Q: What does ωB97X-D3(BJ) give for gaseous Ru(CO)3(PH3)⁻ (doublet, anion of: tricarbonyl(phosphine)ruthenium)?
A: The shortest Ru–C bond length (central atom to ligand) is 1.847 Å, the longest Ru–C distance from the central atom to a ligand is 1.905 Å, the distance between the ruthenium and phosphorus atoms is 2.279 Å, the smallest angle subtended at ruthenium by two bonded carbon atoms is 97 °, the largest C–Ru–C bond angle is 125 ° and the θ_min(C–Ru–P) is 98 °.

Task: estimate the PBE0-D3(BJ) result for gaseous Ru(C6H6)(tmm) (tmm: trimethylenemethane).
Answer: shortest Ru–C(ligand) distance from the central Ru 2.029 Å, maximum ruthenium-carbon bond distance, central atom to ligand 2.222 Å, IAO charge on the central Ru 0.64 e and QTAIM charge on the central Ru atom 0.66 e

Q: What does ωB97X-D3(BJ) give for gaseous RuCp(SiH3)(CO)2⁻ (doublet, anion of: dicarbonyl(cyclopentadienyl)(silyl)ruthenium)?
A: The shortest Ru–C bond length (central atom to ligand) is 1.818 Å, the longest Ru–C distance from the central atom to a ligand is 2.665 Å, the distance between the ruthenium and silicon atoms is 2.311 Å, the θ(C–Ru–C) is 97 °, the min ∠(C–Ru–Cp) is 124 ° and the largest C–Ru–cyclopentadienyl angle is 131 °.

Task: estimate the ωB97X-D3(BJ) result for gaseous RuCpH(CO)⁻ (doublet, anion of: carbonyl(cyclopentadienyl)hydridoruthenium).
Answer: shortest Ru–C bond length (central atom to ligand) 1.809 Å, longest Ru–C distance from the central atom to a ligand 2.333 Å, distance from central Ru to ligand H 1.637 Å, ∠C–Ru–Cp 137 °, angle between the Ru–C and Ru–H bonds 87 ° and angle between the Ru–Cp centroid vector and the Ru–H bond 129 °

Task: estimate the ωB97X-D3(BJ) result for gaseous Ru(CO)4(NMe3)⁺ (doublet, cation of: tetracarbonyl(trimethylamine)ruthenium).
Answer: shortest Ru–C bond length (central atom to ligand) 1.934 Å, longest Ru–C distance from the central atom to a ligand 1.986 Å, distance between the ruthenium and nitrogen atoms 2.197 Å, smallest angle subtended at ruthenium by two bonded carbon atoms 88 °, largest C–Ru–C bond angle 167 ° and θ_min(C–Ru–N) 91 °

Task: estimate the ωB97X-D3(BJ) result for gaseous Ru(EtCp)Et(CO)2 (name: dicarbonyl(ethyl)(ethylcyclopentadienyl)ruthenium).
Answer: shortest Ru–C bond length (central atom to ligand) 1.864 Å, longest Ru–C distance from the central atom to a ligand 2.261 Å, smallest angle subtended at ruthenium by two bonded carbon atoms 86 °, largest C–Ru–C bond angle 92 °, smallest C-Ru-EtCp angle 120 degrees and largest C-Ru-EtCp angle 130 degrees

Task: estimate the PBE0-D3(BJ) result for gaseous Ru(C2H5)Cp(CO)2.
Answer: shortest Ru–C(ligand) distance from the central Ru 1.852 Å, maximum ruthenium-carbon bond distance, central atom to ligand 2.277 Å, IAO charge on the central Ru 0.64 e and QTAIM charge on the central Ru atom 0.78 e

Q: What does ωB97X-D3(BJ) give for gaseous RuCpMe⁻ (doublet, anion of: (cyclopentadienyl)(methyl)ruthenium) (remark: a ground state's spin is unsure)?
A: The shortest Ru–C bond length (central atom to ligand) is 2.121 Å, the longest Ru–C distance from the central atom to a ligand is 2.320 Å and the ∠C–Ru–Cp is 141 °.

Task: estimate the ωB97X-D3(BJ) result for gaseous Ru(CO)4⁻ (doublet, anion of: tetracarbonylruthenium).
Answer: shortest Ru–C bond length (central atom to ligand) 1.885 Å, longest Ru–C distance from the central atom to a ligand 1.913 Å, smallest angle subtended at ruthenium by two bonded carbon atoms 97 ° and largest C–Ru–C bond angle 148 °

Task: estimate the ωB97X-D3(BJ) result for gaseous Ru(allyl)Cl(CO)3⁻ (doublet, rearranged, anion of: (allyl)tricarbonylchlororuthenium).
Answer: shortest Ru–C distance 1.865 Å and distance between the ruthenium and chlorine atoms 2.445 Å

Q: What does ωB97X-D3(BJ) give for gaseous Ru(allyl)I⁺ (doublet, cation of: (allyl)iodoruthenium) (remark: a ground state's spin is unsure)?
A: The shortest Ru–C bond length (central atom to ligand) is 2.073 Å, the longest Ru–C distance from the central atom to a ligand is 2.109 Å, the distance between the ruthenium and iodine atoms is 2.436 Å and the I-Ru-allyl angle is 105 degrees.

Task: estimate the ωB97X-D3(BJ) result for gaseous Ru(dmbd)⁻ (doublet, anion of: (2,3-dimethylbutadiene)ruthenium).
Answer: shortest Ru–C bond length (central atom to ligand) 2.051 Å and longest Ru–C distance from the central atom to a ligand 2.062 Å